First-principles data

compound & case & theory & remark & result \\
\hline
freestanding polar orthorhombic (Pmn2_1) HfO$_{2}$ (101) slab with 6 cation layers & indexed on a 3.4 × 5.1 × 3.8 Å cell, with 1 × (OH⁻ added on the positive face and H⁺ added on the negative face) per 26 Å² cell, faces named by its polarization as cut & one-shot HSE06 on r2SCAN+rVV10 orbitals and geometries & not checked against measurements; the film left that phase as it relaxed, and what it became depends on the search & excess energy per surface area (mean of both faces, relative to the crystal and free H2O at 0 K) 1.262 J/m²; energy relative to the bulk monoclinic (P21/c) phase and free H2O at 0 K 479.4 meV per cation \\
unsupported 8-cation-layer Hf$_{0.5}$Zr$_{0.5}$O$_{2}$ (112) slab cleaved from the tetragonal P42/nmc phase & indexed with a = 3.6 Å, b = 3.6 Å, c = 5.2 Å, alternating Hf/Zr planes, (1×2) surface cell, unpassivated & LDA on r2SCAN+rVV10 geometries & not checked against measurements; the film left that phase as it relaxed, and what it became depends on the search & excess energy per surface area (mean of both faces, relative to the crystal) 1.636 J/m²; energy relative to the bulk monoclinic (P21/c) phase 552.6 meV per cation; magnitude of the difference between its faces' vacuum levels 0.00 eV \\
polar o-phase (Pca21) ZrO$_{2}$ (011) film with 8 layers of metal ions and vacuum on both sides & P ∥ c, 2 H$_{2}$O(ads) per face, 38 Å² cell & r2SCAN on r2SCAN+rVV10 geometries & not checked against measurements; includes the effect of the field from its faces' net charge; it may have no barrier to the lower form; only metastable & excess energy per surface area (mean of both faces, relative to the crystal and free H2O at 0 K) 0.354 J/m²; energy relative to the bulk monoclinic (P21/c) phase and free H2O at 0 K 154.3 meV per cation \\